Computed values

Within LAK + Boltzmann transport with a constant mean free path, AuTl2 [I4/mcm, no. 140] (structure optimized with r2SCAN) (remark: not checked against measurements) is found to have a transverse Lorentz-force magnetoresistance Δρ/ρ (mean over three axes, B × MFP = 100 T nm) of 3.4 %, a transverse Lorentz-force magnetoresistance Δρ/ρ (mean over three axes, B × MFP = 1000 T nm) of 80 %, a longitudinal Lorentz-force magnetoresistance Δρ/ρ0 (three-axis mean, B × mean free path = 100 T nm) of 1.5 % and a longitudinal Lorentz-force magnetoresistance Δρ/ρ0 (three-axis mean, B × mean free path = 1000 T nm) of 20 %.
SrHg2In2 [I4/mmm] (r2SCAN structure) was studied in LAK + Boltzmann transport with a constant mean free path (remark: not checked against measurements), where its transverse Lorentz-force magnetoresistance Δρ/ρ (mean over three axes, B × MFP = 100 T nm) equals 2.2 %, its transverse Lorentz-force magnetoresistance Δρ/ρ (mean over three axes, B × MFP = 1000 T nm) equals 55 %, its longitudinal Lorentz-force magnetoresistance Δρ/ρ0 (three-axis mean, B × mean free path = 100 T nm) equals 0.74 % and its longitudinal Lorentz-force magnetoresistance Δρ/ρ0 (three-axis mean, B × mean free path = 1000 T nm) equals 13 %.